Calculated properties

Cs2AgF3 (C2/c) by r2SCAN => E_hull 50 meV/atom, cohesive energy per atom 3.41 eV per atom, theoretical density 4.85 g/cc
Ag8Au3 (C2/m, monoclinic) by r2SCAN => shear modulus μ 30.2 GPa, modulus of elasticity in tension 83.3 GPa, negative ratio of transverse to axial strain 0.38, theoretical density 12.7 g/cc, hydrostatic bulk modulus 116 GPa, A^U 1.1
IrNb3S6 (P6322) by r2SCAN => theoretical band gap 0.0 eV
CaMgPdGa2 (Imm2, orthorhombic) by r2SCAN => Drude plasma energy ħΩ_p 5.76 eV, r.m.s. Fermi speed 6.79 ×10⁵ m/s, product of electrical resistivity ρ and carrier mean free path λ 11.1 ×10⁻¹⁶ Ω m², lowest Drude plasma frequency 5.35 eV, plasma frequency along the direction where it is highest 6.25 eV, product of bulk resistivity and mean free path (ρ_0λ) along the optimal axis 10.3 ×10⁻¹⁶ Ω m²
NbVRh2 (P4/mmm, tetragonal) by r2SCAN => max. atomic-sphere spin moment m_s 1.01 Bohr magnetons
MgCrO3 (P-1) by HSE06 => theoretical minimum vertical gap between the valence and conduction bands 2.34 eV
PbCd(CO3)2 (R-3, rhombohedral) by r2SCAN => V/N 13 A^3/atom
Na2BaZnSb2 (Pmc2_1, orthorhombic) by r2SCAN+rVV10 => V/N 29 A^3/atom